First-principles data

ZrTiSi₄ (F222), Hf_Zr, doped with 25% hafnium / optB88-vdW / density of states within about 0.4 eV of the Fermi energy 0.354 states/eV per atom
TaAs (P-6m2), C substituting for As, under +1.5% of biaxial strain in the (0001) plane, 25% C / DFT (LDA) / density of states within about 0.4 eV of the Fermi energy 0.465 states/eV per atom
InGa (Pm3̄m) / DFT-r2SCAN (remark: doubtful) / density of states within about 0.4 eV of the Fermi energy 0.463 states/eV per atom
Li2AuCd (Fm-3m) / DFT (LDA) / density of states within about 0.4 eV of the Fermi energy 0.298 states/eV per atom
diamond-cubic Ge / DFT-PBE / density of states within about 0.4 eV of the Fermi energy 0.044 states/eV per atom / G_VRH 44.34 GPa / Hill-averaged Young's modulus 106.8 GPa / elastic modulus C11 104.7 GPa / elastic modulus C12 38.01 GPa / elastic modulus C44 53.68 GPa; vs experimental value: shear modulus 55 GPa (polycrystal, 298 K), Young's modulus 133 GPa (single crystal, 298 K, whisker, along its axis), C11 128.9 GPa (cubic, single crystal), C12 48 GPa (cubic, single crystal, 298 K), C44 67.7 GPa (diamond structure, 298 K)
Pd5TlAs (P4/mmm), neutral Tl-on-Pd antisite (12-fold site), 28-atom cell / DFT-PBE / density of states within about 0.4 eV of the Fermi energy 0.304 states/eV per atom
Hf3Ti2N5 (R-3m), neutral Hf vacancy (site 2 of 2), 40-atom cell / DFT-PBE / density of states within about 0.4 eV of the Fermi energy 0.349 states/eV per atom
ZnSnAs₂ (R3m) / revTPSS / density of states within about 0.4 eV of the Fermi energy 0.086 states/eV per atom